Calculations on an O atom (neighbours Ga at 1.84 Å (which has 4 O), Ga at 2.06 Å (5 O), In at 2.08 Å (4 O)) in amorphous mixed oxide of indium, gallium and zinc in the atomic proportions 2:3:1 (no defects, quench #7, broadening = 1 eV, energy calibrated to expt. ZnO peak) with LAK with a full core hole on r2SCAN geometries (remark: not checked against measurements; a learned potential made the glass) yield an O K-edge absorption intensity at the top of peak 1 of 3 (as a cross section) of 0.91 Mb, an O K-edge XANES peak height (absolute cross section, 2nd of 3 peaks) of 0.88 Mb and a σ_peak (O K-edge XAS, peak 3 of 3) of 0.50 Mb.